Calculated properties

According to PBEsol, PdPt3S4 [Fmmm, no. 69] has a volume per atom of 18.3 Å³ per atom.

At the MACE-MPA-0 (machine-learned potential) level, Hf2CO [P4/mmm, no. 123] shows a volume per atom of 12.0 Å³ per atom.

At the PBEsol level, Li2HgSiSe4 [I-4, no. 82] shows a volume per atom of 23.9 Å³ per atom.

According to LDA, ordered In0.5Al0.5P0.5Sb0.5 [Pmm2, no. 25] (-1% biaxial strain in the (001) plane) has a volume per atom of 26.2 Å³ per atom.

At the Stillinger-Weber (force field) level, Zn3HgS2Se2 [R3m] shows a volume per atom of 22.7 Å³ per atom.

At the GFN1-xTB (tight binding) level, SiGe [Pmma] (+1.5% biaxial strain in the (010) plane) shows a volume per atom of 23.6 Å³ per atom.

At the rigid-ion Morse (force field) level, ordered Ge0.5Si0.5O2 [Cmmm, no. 65] (+2% biaxial strain in the (001) plane) shows a volume per atom of 9.1 Å³ per atom.

According to PBEsol, Pt2CuZn5 [I4/mmm] has a volume per atom of 13.5 Å³ per atom.

At the r2SCAN+rVV10 level, GeO [Imm2, no. 44] (at 2 GPa) shows a volume per atom of 17.4 Å³ per atom.

At the PBEsol level, BeZn3Te4 [P-43m] shows a volume per atom of 26.4 Å³ per atom.

According to PBEsol, Pb2CGe [I-42d, no. 122] has a volume per atom of 24.1 Å³ per atom.

According to r2SCAN, ordered In0.25Ga0.25Al0.5Sb [P-4m2, no. 115] has a volume per atom of 30.6 Å³ per atom.

At the r2SCAN+D3(BJ) level, ZrSn3Se8 [P2/m, no. 10] shows a volume per atom of 26.2 Å³ per atom.

According to PBEsol, SrN3Br [P21/m] has a volume per atom of 17.7 Å³ per atom.

At the MACE-MPA-0 (machine-learned potential) level, MgLu3O [Pm-3m, no. 221] shows a volume per atom of 21.5 Å³ per atom.

According to PBEsol, Ba4YLu3O10 [C2] has a volume per atom of 17.6 Å³ per atom.

According to r2SCAN, Zr2VSi2Ge [Cmmm, no. 65] has a volume per atom of 16.6 Å³ per atom.

According to HSE06, NiSn2 [Fm-3m, no. 225] has a volume per atom of 19.9 Å³ per atom.

According to GFN1-xTB (tight binding), ordered GaP0.8Sb0.2 [Cm, no. 8] has a volume per atom of 23.6 Å³ per atom.

At the HSE06 level, HfRuFeGe [F-43m] shows a volume per atom of 14.1 Å³ per atom.

At the Stillinger-Weber (force field) level, Hg7S5Se2 [R3m] shows a volume per atom of 25.9 Å³ per atom.

According to r2SCAN+SOC, Ag2HgSnS3Se [Cm, no. 8] (-1% uniaxial strain along [010]) has a volume per atom of 25.3 Å³ per atom.

At the r2SCAN level, VRuIrGa [F-43m, no. 216] (at 3 GPa) shows a volume per atom of 13.4 Å³ per atom.

At the HISS level, YAuAgAl [Imm2, no. 44] shows a volume per atom of 19.6 Å³ per atom.

At the SCAN+rVV10 level, NaCdBi [F-43m, no. 216] shows a volume per atom of 28.8 Å³ per atom.

At the HSE06+D3(BJ) level, ordered Hf0.5Ti0.5SeTe [P2/m, no. 10] (+1% uniaxial strain along [010]) shows a volume per atom of 24.5 Å³ per atom.

According to PBEsol, zinc-blende GaSb has a volume per atom of 28.5 Å³ per atom.

At the N12 level, InAl3B2Sb6 [P3m1] shows a volume per atom of 25.7 Å³ per atom.

At the r2SCAN level, Na2YGaS4 [I-4, no. 82] shows a volume per atom of 26.4 Å³ per atom.

According to r2SCAN, Ag2FeVS4 [Amm2, no. 38] (remark: not the ground state) has a volume per atom of 21.3 Å³ per atom.

According to r2SCAN+SOC, W2NbSi6 [Fmmm, no. 69] has a volume per atom of 13.8 Å³ per atom.

At the HSE06 level, ordered Cd0.375Hg0.25Zn0.375S [P3m1, no. 156] (at 1.5 GPa) shows a volume per atom of 23.0 Å³ per atom.